Ba2O6PbTi (space group Pmm2) (uniaxial strain ∥ [100]: -3.6%, transverse dimensions constant) was studied in DFT-r2SCAN, where its average nearest-neighbor distance equals 2.127 Å, its minimum first-shell coordination distance d_min of Pb equals 2.004 Å and its longest Pb–X distance (X = first-shell neighbor) equals 2.194 Å.
Within DFT-PBE, ordered Sc0.5Al0.5N (space group P3m1) (constrained to the InAlN2 lattice) is found to have an average nearest-neighbor distance of 1.998 Å and an average nearest-neighbor distance at the 4-coordinate Sc site of 2.105 Å.
Within DFT-PBEsol, GeSi4Sn (space group Imm2) (ε_biax = -2.25% in the (001) plane, all other strains zero) is found to have an average nearest-neighbor distance of 2.383 Å, a minimum first-shell coordination distance d_min of Sn of 2.513 Å and a longest Sn–X distance (X = first-shell neighbor) of 2.517 Å.
Within DFT-PBE, orthorhombic NiGe (space group Pnma) (+2.25% shear strain between [001] and [010]) is found to have an average nearest-neighbor distance of 2.356 Å, a minimum first-shell coordination distance d_min of Ni of 2.356 Å and a longest Ni–X distance (X = first-shell neighbor) of 2.866 Å.